Simulation summary

* tetragonal Co4PtAl5 (No. 123): HSE D(E) averaged from about 0.2 eV below to about 0.2 eV above EF 0.110 states/eV per atom